Compound & Space group & Functional & Bulk modulus K [GPa] & expt. \\
\hline
LiAl2BiO6 & R3 & GGA-PBEsol & 152 & - \\
zinc blende indium monobismuthide & - & r²SCAN & 36 & - \\
B8As7P & P3m1, No. 156 & PET-MAD-S 1.6 (machine-learned potential) & 135 & - \\
Cs4Cd2SeS3 & Cm, No. 8 & MACE-MPA-0 (machine-learned potential) & 19 & - \\
AlRh2NiC & P4/mmm, No. 123 & HSE & 245 & - \\
Y6SbO12 & R-3, No. 148 & GGA-PBEsol & 157 & - \\
Ti6Zn2C & P-62m, No. 189 & MACE-MPA-0 (machine-learned potential) & 125 & - \\
TiNbMoGa & P4mm & PET-OMat-S (machine-learned potential) & 154 & - \\
LaCuP & P6_3/mmc, No. 194 & GGA-PBEsol & 108 & - \\
PdAg2Sn4 & R-3m & SevenNet-0 (machine-learned potential) & 61 & - \\
Pd4Al3Ga & Im-3m, No. 229 & HSE & 165 & - \\
TiRhZn & P4mm & GGA-PBEsol & 159 & - \\
Sr2Ca2Mg2SbAsP2 & Cm, No. 8 & MACE-MPA-0 (machine-learned potential) & 44 & - \\
CsTaTeO6 & P312, No. 149 & GGA-PBEsol & 52 & - \\
LuNbAl4 & F-43m & MACE-MPA-0 (machine-learned potential) & 133 & - \\
GaN & P42/mnm & PET-OMAD-S (machine-learned potential) & 169 & GaN (4-coordinated): bulk modulus = 189 GPa \\
YNi2In4 & I4/mmm & GGA-PBEsol & 91 & - \\
Be2Nb & P6/mmm, No. 191 & PET-MAD-S 1.6 (machine-learned potential) & 147 & - \\
MnCrAl & P4/nmm & HSE & 205 & - \\
CaLiP & P6_3/mmc, No. 194 & GGA-PBEsol & 53 & - \\
Hf3Ti3In2 & C222, No. 21 & GGA-PBEsol & 114 & - \\
ZrAgGa & C2/m, No. 12 & GGA-PBEsol & 124 & - \\
Pt2CuAl & P4/mmm & r²SCAN & 220 & - \\
Ti4W & I4/m, No. 87 & EAM (force field) & 148 & - \\
Ta2CrRu & Fm-3m, No. 225 & GGA-PBEsol & 264 & - \\
LaMo2Si2C & P4/mmm, No. 123 & HSE & 184 & - \\
YHfInAl & P4mm & GGA-PBEsol & 85 & - \\
Zr4SnC2Se & P-6m2, No. 187 & GGA-PBEsol & 148 & - \\
Cd5ZnSe3STe2 & Cm & GGA-PBEsol & 50 & - \\
SrTa2S6 & P-31m, No. 162 & MACE-MPA-0 (machine-learned potential) & 44 & - \\
LuGaAl2Se6 & R3m, No. 160 & MACE-MPA-0+D3(BJ) (machine-learned potential) & 42 & - \\
LiCa2PO & P4/mmm, No. 123 & GGA-PBEsol & 72 & - \\